DFT results

1. Nb5Zn (Cmmm): r2SCAN meta-GGA Nb 4d partial density of states at the Fermi level per eV per Nb atom 0.99, Zn 3d partial density of states at the Fermi level per eV per Zn atom 0.028
2. Ca2AgIn5 (Cmcm): r2SCAN meta-GGA mean atoms-in-molecules (AIM) basin volume for Ca 16.3 Å³, mean atoms-in-molecules (AIM) basin volume for Ag 33.2 Å³, mean atoms-in-molecules (AIM) basin volume for In 29.3 Å³